Calculated properties

Compound, Space group, Theory, Remark, Highest-frequency Γ mode without LO–TO splitting [cm^-1]
cubic intermetallic CoCu₂, "Fm3̄m, No. 225", PBEsol, without LO-TO splitting, 257